First-principles data

crystal & symmetry & system & theory & result \\
\hline
Mg$_3$Sr & Fm-3m & - & PET-OMAD-S (machine-learned potential) & G$_{VRH}$ 12.72 GPa; Young's modulus (Voigt–Reuss–Hill average) 33.03 GPa; elastic modulus C$_{11}$ 35.01 GPa; elastic modulus C$_{12}$ 23.46 GPa; elastic modulus C$_{44}$ 21.43 GPa; Poisson's ratio (Voigt–Reuss–Hill average) 0.298 \\
Ti$_3$Nb$_3$Ir$_2$ & R32 & - & r²SCAN & 300 K lattice-scattering resistivity in the basal plane 35.13 μΩ cm; c-axis ρ$_e$-ph at 300 K 30.75 μΩ cm; dimensionless electron–phonon coupling λ$_{el}$-ph 0.327; mean free path of electrons at 300 K 4.954 nm \\
PdCoSi$_2$ & P2$_1$ & - & MACE-MPA-0 (machine-learned potential) & frequency of the lowest Γ-point optical mode (negative values denote imaginary frequencies) 81.49 cm-1 \\
Al$_6$PAs$_2$Sb$_3$ & P3m1 & (0001) plane strained biaxially by +0.75% & r²SCAN & frequency of the lowest Γ-point optical mode (negative values denote imaginary frequencies) 37.54 cm-1; lattice thermal conductivity at 300 K, averaged over x, y and z 27.60 W/mK; in-plane (⊥ c) lattice thermal conductivity at 300 K 33.57 W/mK; mean κ$_{lat}$ of the monoisotopic crystal at T = 300 K 28.01 W/mK \\